| formula | system | functional | remark | binding energy (positive if bound) relative to interstitial F 5.5 Å into the amorphous HfO2, Fermi level at the VBM of amorphous InGaZnO4 [eV] | energy to release F to an interstitial site 5.5 Å into amorphous HfO2, Fermi level at mid-gap of amorphous InGaZnO4 [eV] |
|---|---|---|---|---|---|
| near-interfacial V_O defect with one F atom added, a-HfO2 on a-InGaZnO4 | at a depth of 0.0 Å in amorphous HfO2 from interface 1 | HSE | one site in one model; includes a wider rearrangement of the stack; a lower structure may be missing; not checked against measurements | 0.87 | 0.87 |